[PBEsol] tetragonal WO3 (P4/ncc, tetragonal), Hf_W, 1 in 8: cell length a = 5.404 Å, c = 7.801 Å, mean distance between the dopant and its 6 nearest neighbours = 2.030 Å, per-atom volume change ΔV/V0 = 2.147 %
[r2SCAN] Ru2Co (P-3m1), Pd substituting for Ru, 1 in 18: cell length a = 2.655 Å, c = 6.366 Å, mean distance between the dopant and its 12 nearest neighbours = 2.680 Å, per-atom volume change ΔV/V0 = 0.310 %
[r2SCAN] pyrochlore In2Si2O7, Cd_In, 1 in 8: cell length a = 9.449 Å, mean distance between the dopant and its 2 nearest neighbours = 2.118 Å, per-atom volume change ΔV/V0 = 0.558 %
[r2SCAN] Cu2 P1 Se4 (I-42m, tetragonal), S_Se, 1 in 20: cell length a = 5.655 Å, c = 9.780 Å, mean distance between the dopant and its 3 nearest neighbours = 2.200 Å, per-atom volume change ΔV/V0 = -0.758 %
[r2SCAN] Ag1 S4 Sn2 Y1 (P2/m, monoclinic): cell length a = 6.849 Å, lattice constant b = 4.021 Å, c = 7.111 Å, volumetric mass density = 5.048 g/cc, mean distance to the closest neighbouring atom = 2.803 Å, conventional-cell β = 109.2 °
[r2SCAN] Mg2 O7 Zn5 (Immm, orthorhombic), Cu_Zn (site 2 of 3), 20% Cu: cell length a = 3.063 Å, lattice constant b = 4.178 Å, c = 21.48 Å, mean distance between the dopant and its 6 nearest neighbours = 2.221 Å, per-atom volume change ΔV/V0 = 1.840 %
[r2SCAN] Ge2 Ru3 Sc3 Si1 (P-62m, hexagonal): cell length a = 6.957 Å, c = 3.383 Å
[HSE06] Mg1 O7 S2 (P-1, triclinic), Au_Mg (site 1 of 2), 1 in 4: cell length a = 4.896 Å, lattice constant b = 7.173 Å, c = 8.498 Å, mean distance between the dopant and its 6 nearest neighbours = 2.331 Å, per-atom volume change ΔV/V0 = 3.489 %